Computed values

According to LDA, In2SbI (P6_3mc) has a theoretical energy band gap of 0.5 eV.